ordered PbS0.25Se0.25Te0.5 (space group R-3m) | r2SCAN+rVV10 | conduction-band effective mass: 0.15 m₀
BaNbBiO6 (space group P312) | r2SCAN+D3(BJ)-ATM | conduction-band effective mass: 0.54 m₀
LiH4WNS4 (space group I-4) | SCAN+rVV10 | conduction-band effective mass: 0.88 m₀
Li4AgCl5 (space group R3m) | GGA-PBEsol | conduction-band effective mass: 0.69 m₀
MgCuZn2O4 (space group Pmm2) | rVV10 (remark: doubtful: the gap is so narrow that the bands may be inverted) | conduction-band effective mass: 0.92 m₀
Cs2AuH5 (space group I4mm) | PBEsol+SOC | conduction-band effective mass: 0.78 m₀
Ba2AlO3Cl (space group P4/nmm) | BEEF-vdW | conduction-band effective mass: 0.49 m₀
AlGa3S2Se4 (space group Cm) | r²SCAN (remark: doubtful) | conduction-band effective mass: 0.27 m₀
KSrBiBr6 (space group P312) | r²SCAN | conduction-band effective mass: 1.05 m₀
SbGaS3 (space group R3c) | LDA | conduction-band effective mass: 1.11 m₀
InGaAl3As5 (space group Imm2) | r2SCAN+SOC | conduction-band effective mass: 0.11 m₀
ordered W0.5Mo0.5SeS (space group P1) | GFN1-xTB (tight binding) (remark: doubtful: it relaxed to a cell whose proportions differ from the given one's by over 8%) | conduction-band effective mass: 1.03 m₀